Formula & Case & Functional & Remark & Result \\
\hline
low-density amorphous structure of InGaZnO$_4$ at 5.53 grams per cubic centimetre & O atom (bonded to 1 In, 1 Ga and 2 Zn; 2.84 Å from the defect) at interstitial H (charge +1; as a hydroxyl; nearest metals Zn at 2.4 Å, Ga at 2.5 Å, Ga at 2.5 Å, In at 2.6 Å and In at 3.0 Å) & LAK on r2SCAN geometries & such values missed their lab check; a learned potential made the glass & C_Q(¹⁷O) 1.81 MHz \\
hydroxylated rutile SnO2(110), with 4.7 terminal OH and 4.7 bridging OH per nm², after adsorbing 1.6 HCl per nm² & periodic surface cell, 1.29 nm² in area & r2SCAN+rVV10 & sensitive to the slab's thickness & average Bader charge on added Cl atoms coordinated to 1 Sn -0.65 e; mean Cl-Sn bond length for added Cl bonded to 1 Sn 2.454 Å \\